{"formula": "VCrRuGa", "sg": "F-43m, cubic", "xc": "OFR2", "remark": "doubtful", "magnetic moment [μB per atom]": 0.5}
{"formula": "MgIrCoAl", "sg": "F-43m", "case": "(110) surface, 12.6 Å film", "xc": "r²SCAN", "remark": "doubtful: it includes the strain energy of another functional's geometry", "surface energy [J/m²]": 1.8}
{"formula": "Sc2RhGa3(10-10) surface", "sg": "P63/mmc, hexagonal", "case": "d_slab = 13.6 Å", "xc": "optB88-vdW", "density of states within about 0.2 eV of the Fermi level [states/eV per atom]": 0.568}
{"formula": "CoPtGeSi", "sg": "Pmc21, orthorhombic", "case": "Ga-for-Co substitution, 1 of 8 replaced", "xc": "r²SCAN", "lattice constant a [Å]": 3.498, "lattice constant b [Å]": 5.969, "lattice constant c [Å]": 5.404, "mean distance from the doped site to its 10 nearest neighbours [Å]": 2.640, "change in volume per atom [%]": 1.938}
{"formula": "TaCo8(110) surface", "sg": "I4/mmm, tetragonal", "case": "d_slab = 10.6 Å", "xc": "PBEsol", "density of states within about 0.2 eV of the Fermi level [states/eV per atom]": 1.150, "spin polarisation near the Fermi level [%]": -67.93, "largest spin moment on one atom [μB]": 1.554}
{"formula": "HfSb2", "sg": "Pnnm", "case": "(010) surface, 18.7 Å film", "xc": "PBEsol", "calculated band gap [eV]": 0.0}
{"formula": "Hf4Zr2C3O2", "sg": "C2, monoclinic", "xc": "HSE12s", "calculated band gap [eV]": 0.0}
{"formula": "CoNiSi2(100) surface", "sg": "P21, monoclinic", "case": "d_slab = 8.8 Å", "xc": "PBEsol", "density of states within about 0.2 eV of the Fermi level [states/eV per atom]": 0.653}
{"formula": "Ti5Pd", "sg": "P4/mmm", "case": "(110) surface, 8.2 Å film", "xc": "MS1", "remark": "doubtful: it includes the strain energy of another functional's geometry", "surface energy [J/m²]": 1.9}
{"formula": "IrNi5", "sg": "Amm2", "case": "(010) surface, 5.1 Å film", "xc": "r²SCAN", "magnetic moment [μB per atom]": 0.9}
{"formula": "SrLa2RuO6", "sg": "R-3", "case": "N substituting for O, 1 in 24", "xc": "PBEsol", "calculated gap between filled and empty levels [eV]": 0.000}
{"formula": "monoclinic Y2O3(001) surface", "case": "d_slab = 22.5 Å", "measured": "Y2O3 (monoclinic, C2/m): mean surface energy = 2.78 J/m² (surface enthalpy)", "xc": "SevenNet-0 (machine-learned potential)", "surface energy [J/m²]": 1.8}